DFT results

W2S3Se (Pmc21) was studied in PBE+rVV10L, where its calculated smallest direct gap equals 1.317 eV.

Within CHGNet 0.3.0 (machine-learned potential), hexagonal Zr4Al3 (P6/mmm) is found to have a volume of 19.8 Å³/atom.

Within r2SCAN meta-GGA, CoSO4 (Cmcm) (spins alternating (001) planes) is found to have a calculated smallest direct gap of 1.809 eV.

Within DFT (PBE), WCu2Al (Fm-3m) is found to have a density of states within about 0.2 eV of the Fermi level of 1.153 states/eV per atom, a mean Fermi velocity of 2.498 10⁵ m/s and a largest spin moment on one atom of 0.000 μB.

Within DFT (PBEsol), monoclinic Zn2GaAl3O8 (Cm) (+3% [010] uniaxial strain) is found to have a lattice constant a of 17.07 Å, a lattice constant b of 3.183 Å, a lattice constant c of 5.262 Å, a density of 4.787 g/cm³, a mean distance to the nearest neighbour of 1.899 Å and a shortest distance from Zn to its first shell of neighbours of 1.948 Å.

Within DFT (PBE), trigonal Ba3ZrNb2O9 (P-3m1) is found to have a bulk modulus of 162 GPa.

Within DFT (PBE), hexagonal VCo2Au (P63mc) is found to have a lattice constant a of 5.113 Å and a lattice constant c of 15.23 Å.

Within DFT (PBEsol), rhombohedral In2Ga5P7 (R3m) (+3% [1-100] uniaxial strain) is found to have a mean transverse strain of -0.685 %.